Simulation summary

When a Zn atom (neighbours O at 1.86, 1.92 and 2.14 Å; H at 1.70 Å; nearest metal In at 2.97 Å; 1.7 Å from the defect) at an O vacancy holding one H (charge +1; as H on metal; the missing O was bonded to 1 In and 3 Zn; nearest metals Zn at 1.8 Å, Zn at 2.0 Å, In at 2.2 Å, Zn at 2.6 Å and Ga at 3.3 Å) in a-InGaZnO4 is calculated with HSE06 on r2SCAN geometries (remark: such values missed their lab check; a learned potential made the glass), the quadrupole coupling C_Q of ⁶⁷Zn is 29.3 MHz and the field-gradient asymmetry η is 0.36.

When a Zn atom (bonded to 4 O; 3.25 Å from the defect) at interstitial H (charge -1; as H on metal; nearest metals Zn at 1.6 Å, Ga at 2.6 Å, Zn at 2.6 Å, Zn at 3.0 Å and Ga at 3.1 Å) in gallium zinc oxide (amorphous, 1 Ga per 1 Zn) is calculated with LAK on r2SCAN geometries (remark: such values missed their lab check; a learned potential made the glass; usually not the lowest form at this charge), the quadrupole coupling C_Q of ⁶⁷Zn is 17.1 MHz.

When a Zn atom (bonded to 5 O; to 4 O without the defect; 2.72 Å from the defect) at interstitial H (charge -1; as a hydroxyl; nearest metals Zn at 2.3 Å, Zn at 2.4 Å, Zn at 2.5 Å, Zn at 2.7 Å and Zn at 2.9 Å) in amorphous In-Zn oxide (In:Zn = 1:3) is calculated with r²SCAN (remark: such values missed their lab check; a learned potential made the glass; it may ionize in a larger cell; metals trap two of the electrons, and in HSE06 such forms are almost never as stable as charge +1; includes a lasting rearrangement of the glass; the sign means little, as η is near 1), the quadrupole coupling C_Q of ⁶⁷Zn is 14.1 MHz and the field-gradient asymmetry η is 0.92.

We ran r²SCAN on a Zn atom (bonded to 4 O; 3.73 Å from the defect) at an O vacancy (charge 0; the missing O was bonded to 2 Ga and 1 Zn; nearest metals Ga at 1.4 Å, Ga at 1.6 Å, Zn at 1.7 Å, Zn at 3.3 Å and Zn at 3.4 Å) in amorphous Ga-Zn oxide (Ga:Zn = 1:5) (remark: such values missed their lab check; a learned potential made the glass) and found that its quadrupole coupling C_Q of ⁶⁷Zn is -23.5 MHz and its field-gradient asymmetry η is 0.70.

We ran HSE06 on r2SCAN geometries on a Zn atom (with a share of the trapped electrons; neighbours O at 1.94, 1.99 and 1.99 Å; nearest metal In at 2.53 Å; 4.38 Å from the defect) at interstitial H (charge -1; as a hydroxyl; nearest metals Zn at 2.6 Å, Zn at 2.6 Å, Ga at 2.6 Å, Ga at 2.6 Å and In at 2.9 Å) in amorphous phase of In-Ga-Zn-O with 1:1:2 cation stoichiometry (remark: such values missed their lab check; a learned potential made the glass; metals trap two of the electrons, and in HSE06 such forms are almost never as stable as charge +1; includes a lasting rearrangement of the glass) and found that its quadrupole coupling C_Q of ⁶⁷Zn is 25.9 MHz and its field-gradient asymmetry η is 0.53.

When a Zn atom (bonded to 4 O; to 5 O without the defect; 2.57 Å from the defect) at an O vacancy (charge 0; the missing O was bonded to 1 In, 2 Ga and 1 Zn; nearest metals Ga at 1.6 Å, In at 1.7 Å, Ga at 2.5 Å, Zn at 2.6 Å and In at 3.8 Å) in amorphous phase of In-Ga-Zn-O with 1:2:1 cation stoichiometry is calculated with HSE06 on r2SCAN geometries (remark: such values missed their lab check; a learned potential made the glass; the sign means little, as η is near 1), the quadrupole coupling C_Q of ⁶⁷Zn is -13.6 MHz.

When a Zn atom (bonded to 4 O; 3.75 Å from the defect) at an O vacancy (charge +2; the missing O was bonded to 1 In and 3 Zn; nearest metals In at 1.6 Å, Zn at 2.5 Å, Zn at 2.5 Å, Zn at 2.7 Å and Ga at 3.0 Å) in amorphous In-Ga-Zn oxide (In:Ga:Zn = 1:1:4) is calculated with r²SCAN (remark: such values missed their lab check; a learned potential made the glass), the quadrupole coupling C_Q of ⁶⁷Zn is 14.8 MHz and the field-gradient asymmetry η is 0.38.

When a Zn atom (bonded to 4 O; 2.89 Å from the defect) at interstitial H (charge +1; as a hydroxyl; nearest metals Zn at 2.5 Å, Zn at 2.5 Å, Zn at 2.7 Å, Zn at 2.9 Å and Zn at 3.2 Å) in gallium zinc oxide (amorphous, 1 Ga per 2 Zn) is calculated with r²SCAN (remark: such values missed their lab check; a learned potential made the glass; includes a lasting rearrangement of the glass), the quadrupole coupling C_Q of ⁶⁷Zn is 33.3 MHz and the field-gradient asymmetry η is 0.62.

We ran LAK on r2SCAN geometries on a Zn atom (bonded to 5 O; 3.03 Å from the defect) at interstitial H (charge +1; as a hydroxyl; nearest metals Ga at 2.3 Å, Ga at 2.5 Å, Ga at 2.5 Å, In at 2.6 Å and Zn at 3.0 Å) in amorphous phase of In-Ga-Zn-O with 2:2:1 cation stoichiometry (remark: such values missed their lab check; a learned potential made the glass) and found that its quadrupole coupling C_Q of ⁶⁷Zn is 13.0 MHz.